Computed values

transition-state theory on rev-vdW-DF2//r²SCAN+rVV10 predicts that the reaction HfCp(NMe2)3 → C11H22HfN3* + H* (by C-H scission; HfCp(NMe2)3 = (cyclopentadienyl)tris(dimethylamido)hafnium) at a full inhibitor layer of 1,3-dimethylimidazol-2-ylidene (bound by IMe → C5H7N2* + ½ H2; 3.8 per nm²) on clean Ru(0001) (10 Pa gas pressure, 1.57 nm² cell) (remark: not checked against measurements; from a constrained structure, not a true saddle; with estimated vibrations) has a Arrhenius activation energy of the reaction from the adsorbed state (250 °C) of 3.72 eV, a log10 of the rate constant of the reaction from the adsorbed state in s⁻¹ (250 °C) of -27.5 and a log10 of the reaction probability per collision (250 °C) of -42.0.

transition-state theory on r²SCAN+rVV10 gives the reaction [C4H9S]* + Ru(dmbd)(CO)3 → [C4H9S]Ru(dmbd)(CO)2* + CO (Ru(dmbd)(CO)3 = tricarbonyl(2,3-dimethylbutadiene)ruthenium) at a full inhibitor layer of butanethiol (bound by BuSH → C4H9S* + ½ H2; 5.6 per nm²), less one molecule per cell, on clean TiN(100) (10 Pa gas pressure, 1.78 nm² cell) (remark: not checked against measurements; from a constrained structure, not a true saddle; its electronic state is in doubt; the reference layer relaxed to a lower form; with estimated vibrations) a Arrhenius activation energy of the reaction from the adsorbed state (250 °C) of 2.64 eV, a log10 of the prefactor of the reaction from the adsorbed state in s⁻¹ (250 °C) of 11.1 and a log10 of the rate constant of the reaction from the adsorbed state in s⁻¹ (250 °C) of -14.3.

transition-state theory on rev-vdW-DF2//r²SCAN+rVV10 gives the reaction N-H* + MoCl5 → N-MoCl4* + HCl at a full inhibitor layer of pivalic acid (bound by tBuCOOH + NH2* → C5H9O2* + NH3; 3.4 per nm²), less one molecule per cell, on amorphous Si3N4 with 4.3 NH2 and 4.3 NH per nm² (1.16 nm² cell, gas at 10 Pa) (remark: not checked against measurements; from a constrained structure, not a true saddle; its edge-sharing tetrahedra may be unusually reactive; one patch of a glass that a learned potential made; the slab has a lower form; the true top may be higher; with estimated vibrations) a Arrhenius activation energy of the reaction from the adsorbed state (400 °C) of 0.47 eV, a log10 of the rate constant of the reaction from the adsorbed state in s⁻¹ (400 °C) of 9.7 and a log10 of the reaction probability per collision (400 °C) of -3.1.

transition-state theory on r²SCAN+rVV10 predicts that the reaction O-H* + TiBr4 → O-TiBr3* + HBr on amorphous SiO2 with 4.1 OH per nm² (1.45 nm² cell, gas at 10 Pa) (remark: this method missed its lab check on sticking probabilities; a higher saddle may lie on the way; a lower path may exist; one patch of a glass that a learned potential made; the adsorbed and transition states count from slightly different forms of the surface; the slab has a lower form) has a Arrhenius activation energy of the reaction from the adsorbed state (250 °C) of 0.42 eV, a log10 of the prefactor of the reaction from the adsorbed state in s⁻¹ (250 °C) of 12.5 and a log10 of the rate constant of the reaction from the adsorbed state in s⁻¹ (250 °C) of 8.4.

transition-state theory on r²SCAN+rVV10 predicts that the reaction [C5H7O2]* + HfCl4 → Cl* + [C5H7O2]HfCl3* at a full inhibitor layer of acetylacetone (enol) (bound by Hacac + OH* → C5H7O2* + H2O; 3.3 per nm²) on a-HfO₂ with an OH site density of 6.7 sites/nm² (10 Pa gas pressure, 1.19 nm² cell) (remark: not checked against measurements; from a constrained structure, not a true saddle; one patch of a glass that a learned potential made; the top may be a constrained point on the way into the layer; with estimated vibrations) has a Arrhenius activation energy of the reaction from the adsorbed state (250 °C) of 0.12 eV, a log10 of the prefactor of the reaction from the adsorbed state in s⁻¹ (250 °C) of 13.5, a log10 of the rate constant of the reaction from the adsorbed state in s⁻¹ (250 °C) of 12.3 and a log10 of the forward rate per site in s⁻¹, ignoring the reverse reaction (250 °C) of 2.5.

transition-state theory on rev-vdW-DF2//r²SCAN+rVV10 gives the reaction Hf(NMe2)4 → C8H23HfN4* + H* (by C-H scission; Hf(NMe2)4 = tetrakis(dimethylamido)hafnium) at a full inhibitor layer of pyridine (bound by pyridine → C5H4N* + ½ H2; 4.7 per nm²), less one molecule per cell, on bare Cu(111) (1.48 nm² cell, gas at 10 Pa) (remark: not checked against measurements; from a constrained structure, not a true saddle; with estimated vibrations) a Arrhenius activation energy of the reaction from the adsorbed state (250 °C) of 1.42 eV, a log10 of the rate constant of the reaction from the adsorbed state in s⁻¹ (250 °C) of -3.7 and a log10 of the reaction probability per collision (250 °C) of -16.5.

transition-state theory on optB88-vdW//r²SCAN+rVV10 gives the reaction WF6 → WF5* + F* on clean Co(0001) (10 Pa gas pressure, 0.84 nm² cell) (remark: r2SCAN+rVV10 missed its lab check on sticking probabilities; a higher saddle may lie on the way) a Arrhenius activation energy of the reaction from the adsorbed state (250 °C) of 0.03 eV, a log10 of the rate constant of the reaction from the adsorbed state in s⁻¹ (250 °C) of 12.5, a log10 of the reverse rate constant in s⁻¹ (250 °C) of 9.5 and a log10 of the forward rate per site in s⁻¹, ignoring the reverse reaction (250 °C) of 2.0.

transition-state theory on optB88-vdW//r²SCAN+rVV10 predicts that the reaction PH3 → PH2* + H* on clean p(2×2)-reconstructed Ge(100) surface with asymmetric dimers (10 Pa gas pressure, 1.28 nm² cell) (remark: r2SCAN+rVV10 missed its lab check on sticking probabilities; a lower path may exist) has a Arrhenius activation energy of the reaction from the adsorbed state (250 °C) of 0.58 eV, a log10 of the rate constant of the reaction from the adsorbed state in s⁻¹ (250 °C) of 6.7, a log10 of the reverse rate constant in s⁻¹ (250 °C) of 4.3 and a log10 of the forward rate per site in s⁻¹, ignoring the reverse reaction (250 °C) of 3.0.